diamond cubic Si (Fd-3m), Ag on Si's site, charge 0, spin 1/2, about Cs symmetry, nucleus: Si with 4 Si at 2.35 to 2.36 Å, 6.71 Å from the atom with the most spin, mean of 2 alike by DD-PBE0 on HSE06 geometries (remark: not the lowest state that a search found; not HSE06's ground state; may be spin-contaminated; sensitive to the k-mesh) -> net spin on the atom (in its Voronoi cell) 0.029 electrons